Within r2SCAN meta-GGA, coherently strained Al0.25Ga0.75N on GaN(0001) (IF2, GaN(000-1) N-face/Al0.25Ga0.75N) (remark: the alloy is an ordered stand-in; the same calculation in HSE06 missed its lab check) is found to have a valence band offset (VBM of GaN less that of Al0.25Ga0.75N) of 0.21 eV.

single-layer HfSe2 stacked on polar single-layer Ga2Se3 with the α-In2Se3 structure (1×1/1×1 stack, matching strain applied to the polar layer, its 6-fold side facing HfSe2 and its polarization P pointing away) was studied in HSE06 on r2SCAN+rVV10 geometries (remark: not checked against measurements), where its VBO (HfSe2 − polar layer) equals 0.486 eV, its valence band maximum of HfSe2 relative to the vacuum level below the polar layer equals -4.778 eV, its CBO (HfSe2 CBM minus polar-layer CBM) equals -0.288 eV and its conduction band edge Ec of HfSe2 with respect to the vacuum level beneath the polar layer equals -3.546 eV.

a stack of Si2N2O on Si(001) (interface 2) was studied in HSE06 hybrid DFT (remark: one small model of the interface; this method missed its lab check), where its VBO (VBM of Si minus VBM of amorphous Si2N2O) equals 1.78 eV and its E_CBM(a-Si2N2O) − E_CBM(Si) equals 2.10 eV.

a stack of SiO2 on 4H-SiC(1-100) (interface 1) was studied in r2SCAN meta-GGA (remark: one small model of the interface; the same calculation in HSE06 missed its lab check), where its valence band offset (VBM of 4H-SiC less that of amorphous SiO2) equals 1.72 eV and its conduction band offset (CBM of amorphous SiO2 less that of 4H-SiC) equals 2.04 eV.

a stack of Al2O3 on Al0.25Ga0.75N(0001) (IF2, Al0.25Ga0.75N(000-1) N-face/Al2O3) was studied in r2SCAN meta-GGA (remark: one small model of the interface; the same calculation in HSE06 missed its lab check), where its valence-band offset between Al0.25Ga0.75N and amorphous Al2O3, positive when the Al0.25Ga0.75N VBM is higher equals 0.76 eV and its conduction band minimum of amorphous Al2O3 relative to the Al0.25Ga0.75N conduction band minimum equals 0.72 eV.

Within HSE06 hybrid DFT, a stack of SiO2 on relaxed Si0.75Ge0.25(001) (interface-1) (remark: one small model of the interface; the alloy is an ordered stand-in; this method missed its lab check) is found to have a valence-band offset between Si0.75Ge0.25 and amorphous SiO2, positive when the Si0.75Ge0.25 VBM is higher of 4.16 eV and a conduction band minimum of amorphous SiO2 relative to the Si0.75Ge0.25 conduction band minimum of 2.31 eV.

Within rev-vdW-DF2 with spin-orbit coupling, monolayer PtSe2 on a polar monolayer of α-In2Se3-type Ga2S3 (1×1 on 1×1 cells, the polar layer strained to fit, the polar layer's dipole towards PtSe2, which lies on its fourfold side) (remark: not checked against measurements) is found to have a VBO (PtSe2 − polar layer) of 0.261 eV, a valence band maximum of PtSe2 relative to the vacuum level below the polar layer of -6.839 eV, a CBO (PtSe2 CBM minus polar-layer CBM) of -0.130 eV and a conduction band edge Ec of PtSe2 with respect to the vacuum level beneath the polar layer of -5.679 eV.

a stack of HfO2/nitrided SiO2 on Si(001) (interface 1, the upper (001) face of Si against SiO2) was studied in r2SCAN meta-GGA (remark: one small model of the interface; the same calculation in HSE06 missed its lab check), where its VBO (VBM of Si minus VBM of amorphous SiO2) equals 3.19 eV and its E_CBM(a-SiO2) − E_CBM(Si) equals 2.42 eV.

Within HISS, a stack of SiO2 on Si(001) (model 2) (interface 1) (remark: one small model of the interface; the same calculation in HSE06 missed its lab check) is found to have a VBO (VBM of Si minus VBM of amorphous SiO2) of 4.24 eV and an E_CBM(a-SiO2) − E_CBM(Si) of 2.89 eV.